Computed values

At the r²SCAN level, AlN (aluminium nitride) (Fm-3m) shows a theoretical band gap of 5.4 eV. Experiment gives AlN (phase not stated) a band gap of 6.2 eV (extrapolated to 0 K, Varshni fit).

According to GGA-PBEsol, the (1 1 0) surface of NbO (niobium(II) oxide) (Pm-3m) (9.9-Å-thick slab) has a mean distance to the nearest neighbour of 2.012 Å, a distance between the film's outermost nuclei of 8.556 Å and a shortest distance between two atoms of 1.944 Å.